Task: estimate the r2SCAN meta-GGA result for an O atom (bonded to 2 In and 1 Ga; 3.03 Å from the defect) at an O vacancy (charge 0; the missing O was bonded to 1 In and 2 Ga; nearest metals Ga at 1.5 Å, Ga at 1.7 Å, In at 2.4 Å, In at 3.2 Å and Ga at 3.6 Å) in amorphous InGaZnO4 (cooled at 3 K/ps) (remark: such values missed their lab check; a learned potential made the glass).
Answer: ¹⁷O NMR quadrupolar coupling parameter C_Q 4.65 MHz and quadrupolar asymmetry 0.81